When CoSbTe (space group Pmn21) is calculated with r²SCAN, for the best-conducting or the mean polarisation, the interband onset energy (interband ε₂ = 1, best-conducting or average polarisation) is 0.57 eV and the energy of the first plasmon for the polarisation of highest conductivity or averaged over polarisations is 18.57 eV.
We ran r²SCAN+rVV10 on PtKRb<sub>2</sub>Ge<sub>4</sub> (space group #59) and found that its net spin moment is 0.00 Bohr magnetons per atom.
When NaSbTe2 (space group R-3m) is calculated with DD-r²SCANH with spin-orbit coupling, the bandgap difference (lowest direct − fundamental, DD-r2SCANH) is 0.19 eV.
We ran r²SCAN+rVV10 with independent particles and HSE06's gap on chalcopyrite CdSiAs<sub>2</sub> (space group #122) (gap: HSE06, wavelength: 589, thickness: 500) and found that its high-frequency dielectric constant ε<sub>∞</sub> in the independent-particle approximation is 10.66. When CdSiAs2 (I-42d) is measured, the electronic permittivity is 11.6 (in the basal plane).
We ran r2SCAN meta-GGA on SrGaAlO4 (space group P1) and found that its ρ<sub>calc</sub> is 4.18 g/cm3 and its atomisation energy per atom is 5.68 eV per atom.
We ran HSE06 hybrid DFT on CaAgCl3 (space group R3c) and found that its calculated energy band gap is 4.28 eV.
We ran r²SCAN+rVV10 on VAg<sub>3</sub>O<sub>4</sub> (space group #121) and found that its net spin moment is 0.00 Bohr magnetons per atom.
When NbBr<sub>2</sub>Cl<sub>3</sub> (space group #12) is calculated with r²SCAN+rVV10, the ΔH<sub>f</sub> is -1.35 eV per atom.